Computed values

| compound | symmetry | system | functional | mean electron mass [m_e] |
|---|---|---|---|---|
| Sn4S7Se | Cm | ε_[001] = +1%, uniaxial | PBE+D3(BJ) | 0.38 |
| Sr2HfTiO6 | Fm-3m | +2.4% biaxial strain in the (001) plane | GGA-PBE | 0.70 |
| SnSiO4 | P21 | - | AM05 | 0.56 |
| GeSi2N4 | R3m | - | r²SCAN | 0.37 |